First-principles data

Calculations on SnWS3Se (P3m1) with LDA yield a density of states within about 0.2 eV of the Fermi level of 0.290 states/eV per atom.
Calculations on NbWC2 (Pmm2) with MS-PBEl yield a density of states within about 0.2 eV of the Fermi level of 0.609 states/eV per atom and a mean Fermi velocity of 3.734 10⁵ m/s.
Calculations on TiZrN2 (P-6m2) with r²SCAN yield a density of states within about 0.2 eV of the Fermi level of 0.280 states/eV per atom, a mean Fermi velocity of 4.176 10⁵ m/s, a Drude plasma energy (mean over directions) of 4.363 eV, a Drude plasma energy (in the basal plane) of 3.377 eV, a Drude plasma energy (along c) of 5.855 eV and a resistivity times mean free path, ρλ (mean over directions) of 14.59 10⁻¹⁶ Ω m².
Calculations on PtGe2 (Pnnm) (+3.6% uniaxial strain along [001]) with HSE12 yield a density of states within about 0.2 eV of the Fermi level of 0.281 states/eV per atom, an energy relative to the unstrained cell of 7.868 meV/atom and a uniaxial stress, positive in tension of 3.216 GPa.
With LDA, we obtain for Mo4RhPt3 (Amm2) a density of states within about 0.2 eV of the Fermi level of 0.647 states/eV per atom.
Calculations on Ag3Pt (Pm-3m) (+1% biaxial strain in the (111) plane) with LDA (VWN) yield a density of states within about 0.2 eV of the Fermi level of 0.329 states/eV per atom and a mean Fermi velocity of 8.563 10⁵ m/s.
Calculations on VTi2Si2 (P4/mbm) (-0.5% uniaxial strain along [110]) with BEEF-vdW yield a density of states within about 0.2 eV of the Fermi level of 0.561 states/eV per atom, an energy relative to the unstrained cell of 0.298 meV/atom and a uniaxial stress, positive in tension of -1.352 GPa.
With HISS, we obtain for AlCu6Mo (P4/mmm) a density of states within about 0.2 eV of the Fermi level of 0.210 states/eV per atom.